DFT results

Calculations on VF5 (Pnma, no. 62) with r2SCAN and r2SCAN+rVV10 yield a highest polar longitudinal frequency of 851 cm-1.
Calculations on BiVO4 (C2, no. 5) with r2SCAN meta-GGA yield a highest polar longitudinal frequency of 922 cm-1.
Calculations on Ba2GaAsO (P21/m) with r2SCAN and r2SCAN+rVV10 yield a highest polar longitudinal frequency of 537 cm-1.
With r2SCAN and r2SCAN+rVV10, we obtain for Ba2HfSe3S (Immm) a highest polar longitudinal frequency of 411 cm-1.